Computed values

Task: estimate the r2SCAN result for an O atom (bonded to 4 Zn; 3.81 Å from the defect) at an O vacancy (charge +2; the missing O was bonded to 1 In, 1 Ga and 2 Zn; nearest metals Zn at 2.3 Å, Zn at 2.3 Å, Ga at 2.9 Å, Ga at 3.2 Å and In at 3.7 Å) in amorphous multicomponent oxide with In, Ga and Zn cations in a mole ratio of 4:2:3 (remark: not checked against measurements; a learned potential made the glass; includes a lasting rearrangement of the glass; without the cell's charged background, about 0.2 eV higher per unit of positive charge; with the core hole its sign may differ).
Answer: initial-state O 1s core-level binding energy shift relative to the O average in the defect-free film -0.02 eV and initial-state ΔBE(O 1s) vs. the same atom without the defect -0.18 eV

Q: What does r2SCAN give for an O atom (bonded to 1 In, 1 Ga and 1 Zn; 3.94 Å from the defect) at an O vacancy holding two H (charge 0; as one H on metal and a hydroxyl; the missing O was bonded to 3 In; nearest metals In at 2.0 Å, In at 2.1 Å, In at 2.3 Å, Zn at 3.0 Å and Zn at 3.2 Å) in amorphous InGaZnO4 (a-InGaZnO4) (remark: not checked against measurements; a learned potential made the glass; it may ionize in a larger cell; includes a lasting rearrangement of the glass; with the core hole its sign may differ)?
A: The initial-state O 1s core-level binding energy shift relative to the O average in the defect-free film is -0.43 eV and the initial-state ΔBE(O 1s) vs. the same atom without the defect is -0.24 eV.

Task: estimate the r2SCAN result for an O atom (bonded to 1 Ga and 3 Zn; 3.46 Å from the defect) at interstitial H (charge -1; as a hydroxyl; nearest metals Zn at 2.3 Å, Ga at 2.4 Å, Ga at 2.4 Å, In at 2.8 Å and In at 3.2 Å) in amorphous multicomponent oxide with In, Ga and Zn cations in a mole ratio of 1:3:2 (remark: not checked against measurements; a learned potential made the glass; metals trap two of the electrons, and in HSE06 such forms are almost never as stable as charge +1; includes a lasting rearrangement of the glass; without the cell's charged background, about 0.2 eV higher per unit of positive charge; with the core hole its sign may differ).
Answer: initial-state O 1s core-level binding energy shift relative to the O average in the defect-free film -0.30 eV and initial-state ΔBE(O 1s) vs. the same atom without the defect 0.19 eV

Q: What does r2SCAN give for an O atom (bonded to 3 In and 1 Ga; to 2 In and 1 Ga without the defect; 2.98 Å from the defect) at an O vacancy (charge 0; the missing O was bonded to 3 In and 1 Ga; nearest metals In at 2.0 Å, In at 2.1 Å, In at 2.3 Å, Ga at 2.6 Å and In at 3.5 Å) in amorphous multicomponent oxide with In, Ga and Zn cations in a mole ratio of 5:1:3 (remark: not checked against measurements; a learned potential made the glass; it may ionize in a larger cell; with the core hole its sign may differ)?
A: The initial-state O 1s core-level binding energy shift relative to the O average in the defect-free film is -0.17 eV and the initial-state ΔBE(O 1s) vs. the same atom without the defect is -0.12 eV.

Task: estimate the r2SCAN result for an O atom (bonded to 2 Ga and 2 Zn; 3.24 Å from the defect) at interstitial H (charge +1; as a hydroxyl; nearest metals Zn at 2.4 Å, Ga at 2.5 Å, Zn at 2.7 Å, Zn at 2.7 Å and Zn at 2.7 Å) in amorphous In-Ga-Zn oxide (In:Ga:Zn = 1:1:4) (remark: not checked against measurements; a learned potential made the glass; includes a lasting rearrangement of the glass; without the cell's charged background, about 0.2 eV higher per unit of positive charge; with the core hole its sign may differ).
Answer: initial-state O 1s core-level binding energy shift relative to the O average in the defect-free film 0.67 eV and initial-state ΔBE(O 1s) vs. the same atom without the defect 0.11 eV

Q: What does r2SCAN give for an O atom (bonded to 2 Ga and 2 Zn; 3.75 Å from the defect) at interstitial H (charge +1; as a hydroxyl; nearest metals Ga at 2.4 Å, Ga at 2.4 Å, Ga at 2.7 Å, Ga at 2.8 Å and Ga at 3.2 Å) in amorphous In-Ga-Zn oxide (In:Ga:Zn = 1:2:1) (remark: not checked against measurements; a learned potential made the glass; includes a lasting rearrangement of the glass; without the cell's charged background, about 0.2 eV higher per unit of positive charge; with the core hole its sign may differ)?
A: The initial-state O 1s core-level binding energy shift relative to the O average in the defect-free film is -0.12 eV and the initial-state ΔBE(O 1s) vs. the same atom without the defect is 0.02 eV.

Task: estimate the r2SCAN result for an O atom (bonded to 3 In; 3.61 Å from the defect) at an O vacancy (charge +2; the missing O was bonded to 2 In and 1 Ga; nearest metals In at 2.1 Å, Ga at 2.4 Å, In at 2.8 Å, In at 3.1 Å and In at 3.5 Å) in amorphous In-Ga oxide (In:Ga = 3:1) (remark: not checked against measurements; a learned potential made the glass; includes a lasting rearrangement of the glass; without the cell's charged background, about 0.2 eV higher per unit of positive charge; with the core hole its sign may differ).
Answer: initial-state O 1s core-level binding energy shift relative to the O average in the defect-free film -0.04 eV and initial-state ΔBE(O 1s) vs. the same atom without the defect -0.27 eV

Task: estimate the r2SCAN result for an O atom (bonded to 1 In and 2 Ga; 3.35 Å from the defect) at an O vacancy holding two H (charge +2; as one H on metal and a hydroxyl; the missing O was bonded to 1 In and 2 Ga; nearest metals Ga at 1.8 Å, In at 2.1 Å, Ga at 2.2 Å, In at 3.3 Å and Ga at 3.6 Å) in amorphous In-Ga-O with In:Ga = 1:2 (remark: not checked against measurements; a learned potential made the glass; the structure isn't a minimum in HSE06; without the cell's charged background, about 0.2 eV higher per unit of positive charge; with the core hole its sign may differ).
Answer: initial-state O 1s core-level binding energy shift relative to the O average in the defect-free film -0.05 eV and initial-state ΔBE(O 1s) vs. the same atom without the defect 0.14 eV